Within OFR2, HfNiGe (space group P-6m2, No. 187) is found to have a density of states within about 0.4 eV of the Fermi level of 0.494 states/eV per atom.
A sheet of TaSe2 was studied in rVV10, where its energy of formation equals -0.60 eV/atom.
Within SevenNet-0 (machine-learned potential), Hf2Zr2FeCoNi2 (space group Amm2, No. 38) (1/1 superlattice) is found to have an energy of formation of -0.41 eV/atom.
W2Rh4CuNi (space group P4/mmm, No. 123) (1/1 superlattice) was studied in DFT (PBEsol), where its calculated band gap equals 0.00 eV.